[PBEsol+D3(BJ)] ordered Mg0.5Zn0.5O (R-3m, rhombohedral): relative total energy (P4/mmm phase taken as zero) = 4.43 meV/atom